Computed values

With r2SCAN meta-GGA, we obtain for Co$_4$Si in #87 a ratio of absorption cross-section to particle volume for a small sphere suspended in water at wavelengths of 400 to 700 nm of 18 μm²/μm³ and a ratio of absorption cross-section to particle volume for a small sphere suspended in water at wavelengths of 700 to 1350 nm of 4.4 μm²/μm³.

With r2SCAN meta-GGA, we obtain for Ti$_5$Ir$_4$In in #123 a ratio of absorption cross-section to particle volume for a small sphere suspended in water at wavelengths of 400 to 700 nm of 8.7 μm²/μm³ and a ratio of absorption cross-section to particle volume for a small sphere suspended in water at wavelengths of 700 to 1350 nm of 3.9 μm²/μm³.

Calculations on IrAuSn$_2$ in #164 with r2SCAN meta-GGA yield a ratio of absorption cross-section to particle volume for a small sphere suspended in water at wavelengths of 400 to 700 nm of 17 μm²/μm³ and a ratio of absorption cross-section to particle volume for a small sphere suspended in water at wavelengths of 700 to 1350 nm of 6.1 μm²/μm³.

With r2SCAN meta-GGA, we obtain for YMnGe in Pnma a ratio of absorption cross-section to particle volume for a small sphere suspended in water at wavelengths of 400 to 700 nm of 15 μm²/μm³ and a ratio of absorption cross-section to particle volume for a small sphere suspended in water at wavelengths of 700 to 1350 nm of 5.0 μm²/μm³.